Computed values

Task: estimate the r2SCAN result for the (111) surface of FeRhAl2 in P4/mmm.
Answer: workfunction 4.62 eV

Q: What does r2SCAN give for the (201) surface plane of Sc2Co2In in P4/mbm?
A: The workfunction is 3.57 eV.